| Formula | Space group | System | Method | Remark | Result | measured |
|---|---|---|---|---|---|---|
| gray arsenic | - | uniaxial strain ε = -2% along [1-100] | PET-OMAD-S+D3(BJ) (machine-learned potential) | doubtful: it relaxed to a cell whose proportions differ from the given one's by over 8% | lowest Γ-point phonon frequency excluding acoustic modes (imaginary reported as negative) 138.3 cm⁻¹ | - |
| V5Al4 | I4/mmm | - | PET-OMat-S (machine-learned potential) | - | mean atomic volume 14.3 Å3/atom | - |
| Cr7Ga3 | C2/m | +4.5% strain along [010], no Poisson relaxation | MACE-MPA-0 (machine-learned potential) | - | energy difference ΔE with respect to the unstrained lattice 16.50 meV atom⁻¹; σ_uniaxial (tensile > 0) 8.665 GPa | - |
| chromium arsenide | I4_1md | using the VAs cell parameters | PBEsol | - | density of states within about 0.2 eV of the Fermi energy 0.932 states/eV per atom; average Fermi velocity 1.421 10⁵ m/s; near-EF spin polarization 55.10 %; highest spin magnetic moment among all atomic sites 1.011 μB | unstrained CrAs (MnP type, Pnma): ordered moment = 1.67 μB (for Cr, double helix) |
| Sr2OTe | P4/nmm | at 6 GPa | HSE06 | - | cell parameter a 4.637 Å; cell length c 9.157 Å; mass density 5.377 g/cm^3; mean distance to the closest neighbouring atom 2.583 Å; minimum first-shell distance around Sr 2.309 Å; distance from strontium to the furthest atom in its first coordination sphere 2.448 Å | - |
| Zr2FeIr2CoAl2 | P-4m2 | +1.5% uniaxial strain along [001] | PBEsol | - | mean atomic volume 14.7 Å3/atom | - |
| Ir7In | Fm-3m | - | LDA | - | mean atomic volume 14.4 Å3/atom | - |
| Zr2Ti4GeAs2 | Amm2 | +3% biaxial strain in (001), no Poisson relaxation | PBEsol | doubtful: the average over energy may be far from the value at the Fermi level itself, and can even change the other way | density of states within about 0.2 eV of the Fermi energy 0.544 states/eV per atom | - |